First-principles data

Within r²SCAN+rVV10, BaTaSe3 (P63/mmc) is found to have a theoretical energy band gap of 0.00 eV.
Within HSEsol, Mg8Zn7GeSi16As32 (I-4) is found to have a theoretical energy band gap of 0.39 eV.
Within HSE06, ScSbTe3 (P21/m) is found to have a theoretical energy band gap of 0.88 eV.
Within HSE06, Cs2AgIn3F12 (R-3m) is found to have a theoretical energy band gap of 4.00 eV.
BaP2 (P21/c) was studied in HSE06, where its theoretical energy band gap equals 1.12 eV.
ScHf6N8 (Fm-3m) was studied in revTPSS, where its theoretical energy band gap equals 0.00 eV.
Bi4Sb2S9 (C2/c) was studied in DD-RSH-CAM with spin-orbit coupling, where its theoretical energy band gap equals 1.69 eV.
ordered Mg2.5Zn0.5N2 (Pmmn) was studied in r²SCAN, where its theoretical energy band gap equals 1.42 eV.